Relaxed structures from a DFT study of an O vacancy near the interface of amorphous Al2O3 on ZnO(11-20)

They can include metastable forms and reference structures, such as a clean host or a free molecule. Learned potentials proposed many of the starting structures, and made any amorphous part.

A periodic cell (Al50O138Zn64), relaxed in r2SCAN:
252
Lattice="11.2082 0 0 0 10.4233 0 0 0 24.4161" pbc="T T T"
Zn 7.538 2.677 0.22
O 9.693 1.746 0.548
O 3.924 7.161 0.498
O 7.543 10.051 0.546
Zn 3.848 5.154 0.575
Zn 9.536 10.21 0.565
Zn 1.871 2.611 0.729
O 1.864 4.622 0.745
O 3.803 2.097 0.827
O 7.54 4.547 0.76
O 9.446 7.288 0.826
Zn 1.991 7.931 0.79
Zn 7.609 7.94 0.816
Zn 3.747 0.082 0.922
Zn 9.277 5.247 0.896
O 1.996 9.823 0.854
O 6.707 2.062 2.203
Zn 10.334 2.537 2.229
Zn 4.803 7.806 2.249
Zn 6.713 0.111 2.269
O 4.706 4.655 2.28
Zn 6.621 5.203 2.274
O 10.357 9.784 2.34
O 1.036 1.992 2.351
Zn 4.874 2.682 2.395
O 10.391 4.536 2.353
O 1.104 7.182 2.438
O 6.663 7.202 2.364
Zn 10.457 7.824 2.415
O 4.854 9.794 2.359
Zn 1.008 10.422 2.369
Zn 1.026 5.225 2.461
Zn 7.596 2.622 3.848
O 9.467 1.974 3.913
O 7.566 4.598 3.948
O 3.896 7.216 3.925
O 7.585 9.799 3.911
O 3.891 1.974 3.957
Zn 2.011 2.576 3.961
O 2.006 4.559 4.01
Zn 3.858 5.234 3.956
Zn 9.441 5.176 3.975
O 9.467 7.161 3.996
Zn 2.026 7.848 4.025
Zn 7.597 7.812 3.974
O 2.006 9.819 4.008
Zn 3.892 10.407 3.979
Zn 9.454 10.417 3.959
O 6.693 1.966 5.515
Zn 10.41 2.575 5.531
O 1.077 1.963 5.595
Zn 4.823 2.593 5.576
O 4.792 4.58 5.58
O 10.407 4.556 5.588
Zn 1.066 5.186 5.62
Zn 6.667 5.202 5.566
O 1.082 7.169 5.633
O 6.679 7.183 5.615
Zn 4.811 7.805 5.577
Zn 10.413 7.791 5.594
O 4.81 9.784 5.618
O 10.397 9.775 5.592
Zn 1.063 10.406 5.618
Zn 6.684 10.407 5.555
Zn 7.631 2.564 7.13
O 3.9 1.95 7.202
O 9.501 1.932 7.175
Zn 2.028 2.571 7.205
O 7.612 4.547 7.179
O 2.015 4.551 7.231
Zn 3.88 5.184 7.218
Zn 9.486 5.163 7.217
O 9.485 7.146 7.22
O 3.899 7.169 7.23
Zn 2.021 7.783 7.243
Zn 7.617 7.784 7.233
O 2.01 9.762 7.233
O 7.604 9.763 7.2
Zn 3.886 10.389 7.249
Zn 9.48 10.375 7.232
O 6.718 1.918 8.769
Zn 10.453 2.527 8.783
Zn 4.85 2.561 8.811
O 10.433 4.508 8.831
Zn 6.67 5.178 8.775
Zn 10.444 7.753 8.816
Zn 1.075 10.379 8.848
Zn 6.679 10.36 8.832
O 1.123 1.937 8.851
O 4.804 4.55 8.857
Zn 1.097 5.135 8.868
O 1.109 7.123 8.883
O 6.692 7.157 8.886
Zn 4.821 7.789 8.858
O 10.41 9.733 8.875
O 4.796 9.766 8.904
Zn 7.691 2.569 10.326
O 3.971 1.925 10.442
O 9.543 1.854 10.411
O 7.599 4.546 10.377
O 9.497 7.059 10.403
O 7.626 9.678 10.45
Zn 2.102 2.523 10.458
O 2.045 4.521 10.485
Zn 9.494 5.066 10.468
Zn 3.916 5.161 10.506
O 3.964 7.153 10.531
Zn 7.636 7.701 10.514
Zn 2.083 7.766 10.454
O 1.972 9.727 10.458
Zn 9.5 10.294 10.538
Zn 3.855 10.358 10.562
O 6.764 1.876 11.967
Zn 10.603 2.393 11.991
Zn 10.414 7.559 12.034
O 1.262 1.78 12.108
Zn 4.857 2.515 12.11
O 10.475 4.366 12.061
Zn 6.787 5.183 12.089
Zn 6.707 10.281 12.051
O 4.882 4.555 12.184
Zn 1.116 5.065 12.165
O 1.147 7.109 12.166
Zn 4.866 7.777 12.207
O 4.847 9.772 12.214
Zn 1.036 10.233 12.18
O 10.298 9.536 12.256
O 6.789 7.195 12.36
O 7.993 4.156 13.163
O 2.515 9.36 13.18
O 9.31 1.571 13.347
Al 7.75 2.457 13.342
O 9.233 6.537 13.293
O 3.67 1.631 13.382
O 2.404 4.195 13.416
O 3.675 6.785 13.488
Al 2.159 7.702 13.531
O 7.71 9.553 13.637
Al 2.106 2.406 13.713
Al 9.649 4.799 13.673
Al 3.965 5.021 13.715
Al 7.911 7.668 13.798
Al 3.872 10.352 13.806
Al 9.552 9.998 13.969
O 0.485 2.877 14.305
O 0.15 5.544 14.339
O 11.168 0.239 14.512
O 6.747 1.928 14.678
Al 10.325 1.908 14.884
O 9.607 8.357 14.88
O 5.231 10.01 14.915
O 4.893 4.217 14.969
O 1.174 8.048 15.012
O 9.503 3.69 15.142
Al 10.865 7.082 15.063
Al 7.016 0.201 15.193
Al 1.275 4.343 15.195
O 7.349 7.24 15.405
O 2.594 0.212 15.461
O 8.815 0.352 15.533
Al 1.041 9.803 15.607
O 2.46 2.867 15.695
O 2.749 5.428 15.681
Al 6.133 3.117 15.896
Al 3.685 3.982 16.433
O 6.911 4.747 16.425
O 4.779 7.703 16.41
Al 6.239 6.418 16.646
Al 8.742 7.602 16.623
Al 5.057 9.452 16.621
Al 3.167 1.414 16.717
O 10.46 1.884 16.679
O 10.3 6.655 16.672
O 4.67 2.491 16.788
Al 10.18 3.619 16.775
Al 3.437 6.605 16.782
O 0.508 4.491 16.855
O 6.613 10.269 16.933
Al 9.661 0.248 17.142
O 0.121 9.778 17.165
O 7.247 2.439 17.263
O 4.706 5.503 17.47
O 3.973 10.369 17.62
O 8.982 8.968 17.717
Al 7.561 4.049 17.883
O 2.111 6.936 17.857
O 7.402 7.045 17.853
Al 0.427 6.019 17.987
O 9.292 4.316 18.138
Al 7.071 0.994 18.337
O 2.207 1.487 18.303
O 3.028 3.94 18.314
O 8.834 0.831 18.627
Al 0.101 9.043 18.819
Al 7.647 8.512 18.92
Al 1.518 2.997 18.997
Al 4.612 4.478 18.969
Al 3 0.102 19.096
O 10.868 7.314 19.086
O 6.36 4.149 19.177
O 1.831 9.213 19.262
O 11.039 2.428 19.441
O 0.674 4.77 19.381
Al 2.835 7.756 19.354
O 4.481 8.255 19.41
Al 10.11 3.961 19.745
O 6.35 1.526 19.884
Al 9.791 1.291 20.091
O 10.555 9.969 20.14
Al 5.535 9.6 20.151
O 8.758 2.842 20.311
Al 7.03 3.044 20.502
O 2.193 6.685 20.513
O 8.244 7.782 20.466
O 3.933 0.035 20.618
O 4.123 4.775 20.635
Al 9.87 7.021 20.556
Al 2.23 4.89 20.715
O 2.004 3.068 20.756
O 9.626 5.276 20.863
O 6.878 4.365 21.735
O 6.448 9.455 21.748
O 11.052 7.683 21.752
Al 10.924 9.914 21.936
O 1.407 0.203 22.014
O 10.124 1.142 21.953
Al 5.26 5.044 22.008
Al 1.713 2.006 22.121
Al 7.085 7.73 22.08
O 5.437 6.781 22.151
Al 1.604 7.153 22.159
Al 3.187 10.168 22.274
Al 8.673 4.944 22.411
O 1.797 5.301 22.381
O 2.95 8.314 22.499
O 3.316 1.599 22.727
O 8.457 6.75 22.759
O 8.811 3.328 23.082
Al 10.135 2.268 23.326
O 0.692 2.783 23.399
O 4.604 4.159 23.425
Al 4.581 7.919 23.384
O 10.17 9.227 23.428
Al 10.201 7.371 23.536
Al 6.335 10.129 23.513
O 6.157 1.558 23.596
Al 4.59 2.385 23.645
O 10.305 5.349 23.589
O 4.505 9.819 23.586
Al 0.834 5.128 23.798
O 6.382 8.213 23.804
O 0.875 7.026 23.918

A periodic cell (Al50O138Zn64, charge +2), relaxed in HSE06:
252
Lattice="11.2082 0 0 0 10.4233 0 0 0 24.4161" pbc="T T T"
O 7.428 0.203 0.385
Zn 7.795 2.855 0.533
O 3.949 7.175 0.501
O 9.714 1.822 0.609
Zn 3.826 5.175 0.613
Zn 7.519 7.182 0.577
Zn 9.401 10.251 0.553
O 1.868 4.578 0.731
O 7.601 4.902 0.733
Zn 1.966 7.899 0.732
O 3.964 2.056 0.799
Zn 1.995 2.597 0.755
O 9.475 7.266 0.783
O 2.026 9.809 0.756
Zn 9.478 5.251 0.926
Zn 3.764 0.065 0.963
Zn 6.748 0.187 2.223
O 6.81 2.224 2.182
O 1.149 1.945 2.336
Zn 10.471 2.507 2.296
O 4.724 4.66 2.291
O 6.663 7.178 2.339
Zn 4.843 7.837 2.268
O 10.348 9.81 2.269
Zn 1.032 10.372 2.304
Zn 4.919 2.705 2.406
O 10.462 4.508 2.383
Zn 6.625 5.177 2.385
O 1.113 7.199 2.406
Zn 10.452 7.851 2.371
O 4.911 9.831 2.36
Zn 1.088 5.242 2.452
O 7.614 9.84 3.836
O 9.545 1.958 3.935
Zn 7.691 2.621 3.916
O 3.923 7.226 3.92
Zn 7.634 7.84 3.9
Zn 9.505 10.4 3.949
O 3.966 1.97 3.954
Zn 2.079 2.563 3.977
O 2.05 4.548 3.994
O 7.64 4.591 3.964
Zn 3.891 5.245 3.979
Zn 9.506 5.195 4
O 9.504 7.177 3.965
Zn 2.051 7.841 4.004
O 2.038 9.815 3.958
Zn 3.926 10.403 4.002
O 6.747 1.947 5.516
Zn 6.731 10.386 5.528
O 1.147 1.94 5.597
Zn 4.878 2.582 5.598
Zn 10.483 2.558 5.565
O 10.467 4.541 5.586
O 4.852 4.572 5.569
Zn 1.124 5.17 5.621
Zn 6.721 5.214 5.573
O 1.131 7.155 5.616
O 6.736 7.195 5.561
Zn 4.86 7.795 5.575
Zn 10.461 7.774 5.579
O 4.855 9.776 5.623
O 10.45 9.759 5.57
Zn 1.122 10.382 5.604
Zn 7.691 2.542 7.136
O 3.962 1.925 7.219
O 9.561 1.906 7.192
Zn 2.089 2.541 7.219
O 2.074 4.523 7.22
O 7.672 4.526 7.158
Zn 9.545 5.14 7.217
Zn 3.934 5.162 7.21
O 9.545 7.125 7.208
O 3.957 7.151 7.226
Zn 2.076 7.758 7.232
Zn 7.677 7.763 7.191
O 2.065 9.739 7.227
O 7.665 9.744 7.162
Zn 9.547 10.347 7.227
Zn 3.941 10.365 7.274
Zn 6.723 5.149 8.749
O 6.774 1.89 8.767
Zn 4.902 2.52 8.844
Zn 10.521 2.489 8.8
O 4.864 4.511 8.833
O 10.498 4.471 8.817
O 6.752 7.13 8.843
Zn 10.51 7.72 8.802
Zn 6.735 10.335 8.784
O 1.189 1.896 8.868
Zn 1.157 5.105 8.857
O 1.175 7.096 8.879
Zn 4.885 7.77 8.851
O 4.852 9.749 8.948
O 10.479 9.702 8.875
Zn 1.152 10.335 8.864
Zn 7.755 2.544 10.311
O 7.674 4.517 10.334
O 9.605 1.816 10.44
Zn 9.564 5.031 10.444
O 9.567 7.03 10.408
O 7.687 9.646 10.402
O 4.032 1.872 10.492
Zn 2.166 2.494 10.468
O 2.101 4.49 10.476
Zn 3.964 5.143 10.453
O 4.046 7.138 10.536
Zn 2.157 7.71 10.456
Zn 7.703 7.668 10.458
O 2.051 9.674 10.487
Zn 9.562 10.258 10.531
Zn 3.921 10.313 10.635
Zn 6.721 10.282 11.927
O 6.824 1.861 11.958
Zn 10.676 2.333 12
O 10.541 4.305 12.032
Zn 6.84 5.134 12.024
Zn 10.505 7.559 11.998
O 1.333 1.712 12.127
O 4.945 4.518 12.098
Zn 4.895 2.459 12.165
Zn 1.173 5.03 12.166
O 1.213 7.079 12.167
Zn 4.922 7.741 12.231
Zn 1.138 10.163 12.195
O 6.882 7.144 12.309
O 10.36 9.521 12.287
O 4.919 9.737 12.393
O 8.073 4.14 13.102
Al 7.817 2.456 13.321
O 2.575 9.307 13.288
O 9.321 1.48 13.415
O 2.479 4.132 13.372
O 9.389 6.517 13.367
O 3.728 1.563 13.492
O 3.709 6.735 13.469
O 7.707 9.531 13.53
Al 9.736 4.732 13.631
Al 4.018 4.984 13.582
Al 2.178 7.639 13.583
Al 2.16 2.377 13.703
Al 7.961 7.618 13.736
Al 9.543 9.977 13.969
Al 3.887 10.301 13.999
O 0.541 2.829 14.284
O 0.213 5.465 14.302
O 11.091 0.201 14.646
O 6.761 1.882 14.608
O 4.947 4.105 14.781
Al 7.003 0.136 14.9
Al 10.392 1.908 14.874
Al 10.764 6.998 14.922
O 1.049 8.019 14.948
O 9.513 8.341 14.855
O 9.524 3.618 15.07
Al 1.286 4.314 15.24
O 7.291 7.149 15.287
O 5.351 10.021 15.28
O 2.59 0.136 15.554
O 8.557 0.153 15.658
O 2.444 2.846 15.729
O 2.746 5.386 15.723
Al 1.008 9.72 15.659
Al 6.112 3.012 15.836
Al 3.794 3.958 16.169
O 6.934 4.608 16.304
Al 6.183 6.285 16.487
O 10.172 6.553 16.546
Al 8.682 7.545 16.478
O 4.759 7.601 16.454
O 10.271 1.817 16.657
O 4.623 2.431 16.7
Al 3.131 1.401 16.78
Al 10.081 3.572 16.75
O 0.413 4.405 16.805
Al 5.068 9.293 16.933
Al 3.42 6.477 17.038
Al 9.576 0.173 17.15
O 4.717 5.176 17.221
O 0.091 9.778 17.231
O 7.084 2.312 17.326
O 8.939 8.877 17.616
O 1.774 6.928 17.675
O 7.314 6.958 17.729
O 3.917 10.311 17.755
Al 7.416 3.996 17.851
Al 0.212 5.976 17.884
O 9.131 4.225 18.078
O 6.438 9.705 18.135
O 2.252 1.605 18.409
Al 7.034 1.004 18.487
O 8.744 0.704 18.716
Al 7.633 8.406 18.703
O 4.058 6.829 18.848
O 2.849 4.297 18.897
Al 0.104 9.032 18.86
Al 1.398 3.13 19.082
Al 4.528 5.011 19.069
O 10.732 7.346 19.06
Al 2.953 0.147 19.203
O 6.3 4.273 19.185
O 0.334 4.763 19.241
Al 2.491 7.464 19.228
O 1.888 9.137 19.314
O 10.944 2.41 19.429
Al 9.983 3.977 19.688
O 6.3 1.626 20.022
Al 9.763 1.293 20.114
O 10.543 9.979 20.156
O 8.661 2.832 20.308
O 8.081 7.876 20.355
Al 6.998 3.288 20.527
O 1.967 6.562 20.545
Al 9.763 7.04 20.541
O 3.882 0.103 20.774
Al 2.442 4.8 20.768
O 4.263 4.781 20.848
O 9.466 5.3 20.829
O 1.819 3.081 20.86
Al 5.559 0.572 21.208
O 10.96 7.708 21.748
O 6.921 4.514 21.799
O 6.574 9.647 21.764
O 1.29 0.173 22.049
O 10.104 1.182 21.975
Al 7.075 7.86 22.027
Al 10.835 9.887 21.951
Al 1.496 1.994 22.163
Al 5.325 5.139 22.163
O 5.459 6.901 22.181
Al 1.551 7.074 22.19
Al 2.996 10.125 22.429
Al 8.666 4.984 22.454
O 1.948 5.261 22.459
O 2.886 8.281 22.52
O 8.432 6.84 22.713
O 5.762 1.455 22.774
O 3.054 1.608 22.881
O 8.683 3.337 23.175
Al 10.047 2.306 23.354
O 0.564 2.913 23.415
Al 4.552 7.949 23.402
O 10.082 9.256 23.442
Al 4.471 2.417 23.539
O 4.679 4.175 23.518
O 10.282 5.317 23.499
Al 10.202 7.402 23.514
Al 6.329 10.131 23.544
O 4.482 9.799 23.567
Al 0.818 4.942 23.72
O 6.453 8.311 23.836
O 0.819 6.974 23.892

A periodic cell (Al50O138Zn64, charge +1, net moment 1 μB), relaxed in HSE06:
252
Lattice="11.2082 0 0 0 10.4233 0 0 0 24.4161" pbc="T T T"
Zn 7.569 2.721 0.242
O 9.655 1.779 0.542
O 3.957 7.186 0.487
Zn 3.855 5.181 0.59
O 7.564 10.048 0.626
Zn 9.561 10.232 0.567
Zn 1.857 2.655 0.748
O 7.579 4.612 0.71
O 1.87 4.663 0.683
Zn 2.001 7.938 0.733
O 3.785 2.116 0.819
O 9.479 7.3 0.771
Zn 7.635 7.935 0.811
O 2.015 9.835 0.813
Zn 3.754 0.102 0.927
Zn 9.336 5.269 0.868
O 6.714 2.098 2.216
Zn 10.345 2.544 2.236
Zn 1.042 0.002 2.35
Zn 6.725 0.148 2.331
O 10.412 4.548 2.329
O 4.732 4.67 2.275
Zn 6.652 5.209 2.254
O 6.687 7.216 2.35
Zn 4.831 7.828 2.256
O 10.384 9.799 2.329
O 1.043 1.999 2.356
Zn 4.872 2.697 2.396
Zn 1.045 5.247 2.423
O 1.126 7.204 2.394
Zn 10.475 7.838 2.384
O 4.865 9.822 2.354
O 9.482 1.981 3.917
Zn 7.614 2.638 3.868
O 7.59 4.615 3.93
O 3.916 7.229 3.917
O 7.611 9.808 3.932
O 3.902 1.987 3.961
Zn 2.02 2.589 3.968
O 2.02 4.576 3.976
Zn 3.877 5.245 3.952
Zn 9.469 5.186 3.965
O 9.497 7.174 3.967
Zn 7.622 7.818 3.967
Zn 2.042 7.851 3.998
O 2.023 9.826 3.996
Zn 3.905 10.419 3.996
Zn 9.484 10.422 3.958
O 6.705 1.975 5.526
Zn 10.429 2.578 5.54
O 1.097 1.968 5.603
Zn 4.833 2.597 5.59
O 4.809 4.587 5.573
O 10.429 4.561 5.575
Zn 1.09 5.19 5.605
Zn 6.686 5.206 5.554
O 1.109 7.176 5.613
O 6.699 7.189 5.599
Zn 4.832 7.812 5.575
Zn 10.439 7.795 5.577
O 4.826 9.794 5.632
O 10.424 9.781 5.591
Zn 1.092 10.409 5.619
Zn 6.702 10.415 5.57
Zn 7.648 2.569 7.14
O 9.52 1.937 7.189
O 3.918 1.954 7.224
Zn 2.045 2.573 7.218
O 2.032 4.555 7.222
O 7.633 4.553 7.167
Zn 3.899 5.187 7.214
Zn 9.509 5.164 7.208
O 3.921 7.176 7.227
O 9.513 7.15 7.203
Zn 2.043 7.785 7.23
Zn 7.643 7.783 7.215
O 2.031 9.768 7.244
O 7.631 9.765 7.203
Zn 9.509 10.377 7.233
Zn 3.906 10.393 7.276
O 6.734 1.924 8.783
Zn 10.474 2.526 8.797
Zn 4.86 2.555 8.843
O 10.453 4.508 8.828
Zn 6.686 5.174 8.762
Zn 10.473 7.76 8.795
Zn 6.695 10.367 8.816
O 1.145 1.938 8.875
O 4.819 4.547 8.854
Zn 1.115 5.14 8.859
O 1.137 7.13 8.878
O 6.71 7.155 8.861
Zn 4.844 7.8 8.852
O 10.442 9.741 8.882
Zn 1.113 10.377 8.87
O 4.812 9.781 8.953
Zn 7.711 2.576 10.334
O 9.562 1.851 10.44
O 7.631 4.55 10.36
O 9.53 7.076 10.386
O 7.648 9.674 10.43
O 3.984 1.917 10.49
Zn 2.119 2.538 10.476
O 2.054 4.536 10.491
Zn 9.521 5.084 10.461
Zn 3.925 5.181 10.486
O 3.99 7.174 10.524
Zn 7.662 7.691 10.477
Zn 2.105 7.757 10.457
O 2.004 9.723 10.496
Zn 9.521 10.287 10.537
Zn 3.881 10.353 10.639
O 6.779 1.878 11.975
Zn 10.621 2.379 11.997
Zn 10.44 7.596 12.017
Zn 6.694 10.293 11.973
O 1.287 1.775 12.144
O 10.497 4.344 12.059
Zn 6.792 5.165 12.056
Zn 4.858 2.503 12.156
O 4.889 4.551 12.152
Zn 1.129 5.09 12.174
O 1.16 7.144 12.179
Zn 4.874 7.791 12.218
Zn 1.081 10.223 12.201
O 6.795 7.176 12.311
O 10.311 9.567 12.286
O 4.872 9.784 12.365
O 7.994 4.148 13.149
O 9.253 6.527 13.206
O 2.533 9.39 13.286
O 9.271 1.523 13.43
Al 7.747 2.46 13.357
O 2.424 4.195 13.403
O 3.652 6.785 13.414
O 3.709 1.626 13.492
Al 9.656 4.813 13.634
Al 3.965 5.051 13.649
Al 2.161 7.717 13.563
O 7.671 9.514 13.577
Al 2.142 2.425 13.72
Al 7.926 7.614 13.719
Al 9.509 9.982 13.993
Al 3.869 10.357 14.008
O 0.537 2.878 14.332
O 0.163 5.557 14.327
O 11.071 0.25 14.606
O 6.692 1.878 14.65
Al 10.367 1.956 14.846
O 9.603 8.325 14.847
O 4.922 4.205 14.869
Al 6.917 0.103 14.994
O 1.147 8.085 15.023
O 9.511 3.692 15.077
Al 10.882 7.078 15.076
Al 1.286 4.377 15.223
O 7.431 7.096 15.306
O 5.233 10.027 15.254
O 2.553 0.266 15.541
Al 1.006 9.824 15.642
O 8.538 0.113 15.654
O 2.487 2.944 15.739
O 2.764 5.496 15.661
Al 6.069 3.065 15.861
O 4.875 7.508 16.064
Al 3.755 4.114 16.269
O 6.864 4.64 16.407
Al 6.227 6.344 16.468
Al 8.717 7.566 16.547
O 10.243 1.851 16.621
O 10.219 6.589 16.632
Al 10.106 3.605 16.735
Al 3.151 1.505 16.786
O 0.436 4.431 16.823
O 4.614 2.662 16.898
Al 3.454 6.7 16.891
Al 4.901 9.15 17.015
Al 9.569 0.207 17.122
O 7.125 2.303 17.244
O 0.05 9.815 17.171
O 4.62 5.383 17.451
O 3.986 0.109 17.689
O 1.803 6.833 17.675
O 7.302 7.034 17.744
O 9.027 8.877 17.731
O 6.497 9.751 17.785
Al 7.474 3.936 17.865
Al 0.252 5.953 17.953
O 9.177 4.24 18.091
O 3.963 8 18.201
Al 7.04 0.977 18.37
O 2.181 1.589 18.364
O 8.75 0.736 18.668
Al 7.569 8.49 18.743
O 2.844 4.141 18.792
Al 11.13 9.03 18.792
Al 4.57 4.448 18.997
Al 2.919 0.128 19.092
Al 1.385 3.039 19.093
O 10.763 7.301 19.094
Al 2.483 7.706 19.058
O 6.315 4.028 19.184
O 1.706 9.258 19.229
O 0.434 4.745 19.332
O 10.937 2.391 19.41
Al 10.018 3.954 19.711
O 6.332 1.47 20.005
Al 9.758 1.264 20.113
O 10.48 9.961 20.161
O 8.687 2.792 20.285
O 2.288 6.687 20.404
O 8.1 7.873 20.362
Al 7.025 3.117 20.579
Al 2.387 4.847 20.612
Al 9.751 7.046 20.575
O 3.936 10.331 20.611
Al 5.735 10.301 20.566
O 4.256 4.758 20.718
O 1.868 3.072 20.84
O 9.491 5.286 20.799
O 11.052 7.7 21.699
O 6.91 4.427 21.772
O 6.704 9.707 21.899
Al 10.925 9.917 21.929
O 1.414 0.19 22.015
O 10.146 1.159 21.956
Al 7.115 7.841 22.047
Al 5.315 5.115 22.072
O 5.475 6.876 22.1
Al 1.631 7.146 22.051
Al 1.697 1.99 22.169
O 1.832 5.328 22.276
Al 3.155 10.133 22.316
Al 8.714 4.987 22.416
O 2.966 8.301 22.486
O 8.536 6.855 22.627
O 3.347 1.589 22.69
O 8.835 3.351 23.04
Al 10.139 2.284 23.327
O 0.697 2.76 23.446
Al 4.603 7.94 23.385
O 10.201 9.251 23.424
O 4.647 4.192 23.455
O 10.325 5.377 23.518
Al 10.252 7.406 23.49
O 6.152 1.591 23.645
O 4.538 9.825 23.561
Al 4.581 2.415 23.659
Al 0.873 5.164 23.706
Al 6.382 10.171 23.651
O 0.903 7.037 23.839
O 6.413 8.242 23.784
